First-principles data

formula	symmetry	case	functional	result
KNaLiP7	Pbca	-	HSE06	calculated Eg^dir 3.09 eV
orthorhombic NbNaKOF5	Pna21	(001) face	r2SCAN	γ_surf 0.33 J/m^2
Y2Ag7O2Br7Cl2	P4/nmm	-	r2SCAN	volume per atom 22.1 A^3/atom
trigonal PbAg2Te2	P-3m1	-	r2SCAN	ρ_calc 7.84 g cm⁻³; energy relative to competing phases 19 meV atom⁻¹; cohesive energy 2.86 eV/atom